an α-In2Se3 homobilayer (both tetrahedrally coordinated sides at the outer surfaces) switching from AbBcA BaCcB to AbBcA CbAaC by interlayer sliding (+1% in-plane biaxial strain, sites labeled bottom to top, uppercase for anions and lowercase for cations) was studied in r2SCAN+rVV10 (remark: not checked against measurements), where its 2D elastic stiffness constant C11 of the monolayer equals 72.0 N/m and its 2D elastic stiffness constant C12 of the monolayer equals 27.3 N/m.

Within LDA, a parallel bilayer of MoS2 sliding from AbA BcB to AbA CaC stacking (at -2% biaxial strain, sites lettered from the bottom, anions in capitals) (remark: not checked against measurements) is found to have a 2D elastic stiffness constant C11 of the monolayer of 169.5 N/m and a 2D elastic stiffness constant C12 of the monolayer of 37.0 N/m.